Calculated properties

[PBEsol+DMFT] orthorhombic Hf4Fe3Pt (Pmmm, No. 47): largest long-lived d-shell local moment in the paramagnetic state = 0.595 μ_B, maximum instantaneous local moment of a d shell = 1.751 μ_B, quasi-particle mass in units of the bare band mass = 1.679